DFT results

* Ge1 Sc2 Te4 [R-3m, rhombohedral], (0001) plane strained biaxially by +1.5%, remaining dimensions unchanged: HSE06 hybrid DFT calculated band gap 1.36 eV
* La2 O2 P1 Sb1 Zn2 [P4mm, tetragonal]: HSE06 hybrid DFT calculated smallest direct gap 0.856 eV
* K2NaBi [P63/mmc], -3% biaxial strain in the (0001) plane: DFT-LDA calculated band gap 0.00 eV
* Ca1 Ge1 Pd2 Si1 [I4mm, tetragonal]: r2SCAN+D3(BJ)-ATM volume 17.8 Å³/atom